Calculated properties

compound & system & method & remark & result \\
\hline
an O vacancy with added H and F near the interface of amorphous SiO2 on amorphous InGaZnO4 (model 2) & 1.2 Å into the amorphous InGaZnO4 from interface 1 & HSE06 & one site in one model; the defect moves or rebonds away from this site; a nearby site is lower; a lower structure may be missing; not checked against measurements & reaction energy for passivation with H2 and F2 molecules as sources and sinks of atoms (negative if exothermic), EF at mid-gap of amorphous InGaZnO4 -3.83 eV; passivation reaction energy (negative if exothermic) from HF (Fermi level at mid-gap of amorphous InGaZnO4) -0.92 eV \\
O vacancy with added H and F near the a-HfO2/a-In2O3 interface & in the amorphous In2O3, 0.6 Å away from interface 1 & HISS & one site in one model; a lower structure may be missing; its depth differs with its charge; not checked against measurements & reaction energy for passivation with H2 and F2 molecules as sources and sinks of atoms (negative if exothermic), EF at mid-gap of amorphous In2O3 -5.36 eV; passivation reaction energy (negative if exothermic) from HF (Fermi level at mid-gap of amorphous In2O3) -2.32 eV \\